DFT results

FeGaI₆ (Cm, No. 8), at a pressure of 2 GPa
functional: PBEsol0
maximum local spin moment: 3.790 μ_B

BaCr2O5 (Pmmn), +3% uniaxial strain along [001]
functional: HISS
remark: doubtful: the result may have an error that comes from the set-up or the analysis
maximum local spin moment: 1.660 μ_B

Sr2FeAsO6 (I4/m), spins alternating (001) planes
functional: PBEsol
maximum local spin moment: 3.797 μ_B
median photon energy hν for optical transitions: 3.421 eV
total energy with respect to the ferromagnetically initialised solution: -144.8 meV per Fe atom

MnSe (P3̄m1, No. 164), (0001) in-plane biaxial strain of -1%
functional: LDA+U
maximum local spin moment: 4.298 μ_B

U3O8 (Cmmm), +1.5% biaxial strain in the (010) plane
functional: PBEsol
maximum local spin moment: 0.640 μ_B
strain energy per atom: 7.888 meV per atom
direction-averaged in-plane stress σip (positive for tension): 5.328 GPa

InMn4NiSe8 (F-43m)
functional: HSE12
remark: doubtful
maximum local spin moment: 4.242 μ_B

RhCo₃Ni₂Ga₆ (I4/mmm, No. 139), at the lattice parameters of RhCo₃Ni₂Al₆
functional: r2SCAN
remark: doubtful
maximum local spin moment: 1.115 μ_B

FeAu₃F₇ (Cmmm, No. 65)
functional: HSE06
maximum local spin moment: 4.365 μ_B